DFT results

TiIrCuAl in F-43m
functional: DFT-PBEsol
remark: without LO-TO splitting
highest zone-center phonon: 305 cm-1

Ta3MoSi2 in Fmm2, orthorhombic
functional: DFT-PBEsol
remark: without LO-TO splitting
highest zone-center phonon: 444 cm-1

Mn3Ni in I4/mmm
functional: PET-OMat-S (machine-learned potential)
remark: without LO-TO splitting
highest zone-center phonon: 246 cm-1

Sc2ZrGa2 in P4/mbm, tetragonal
functional: PET-OMAD-S (machine-learned potential)
remark: without LO-TO splitting
highest zone-center phonon: 280 cm-1

Ag2CuSbSe4 in I-42m, tetragonal
functional: MACE-MPA-0 (machine-learned potential)
remark: without LO-TO splitting
highest zone-center phonon: 189 cm-1

Sc2MnRh3 in P-3m1, trigonal
functional: DFT (r2SCAN)
remark: without LO-TO splitting
highest zone-center phonon: 259 cm-1

LiBaInCl6 in P312, trigonal
functional: PET-MAD-S 1.6 (machine-learned potential)
remark: without LO-TO splitting
highest zone-center phonon: 290 cm-1

Mg2LaZn2Sn2 in R-3m, rhombohedral
functional: DFT-PBEsol
remark: without LO-TO splitting
highest zone-center phonon: 245 cm-1

ZrTiSb2 in P21
functional: DFT-PBEsol
remark: without LO-TO splitting
highest zone-center phonon: 237 cm-1

BaPd2Sn2 in P4/nmm, tetragonal
functional: PET-MAD-S 1.6 (machine-learned potential)
remark: without LO-TO splitting
highest zone-center phonon: 164 cm-1

Zr4N in Cmce, orthorhombic
functional: DFT-PBEsol
remark: without LO-TO splitting
highest zone-center phonon: 547 cm-1

MgHfZrAg in P4mm, tetragonal
functional: MACE-MPA-0 (machine-learned potential)
remark: without LO-TO splitting
highest zone-center phonon: 199 cm-1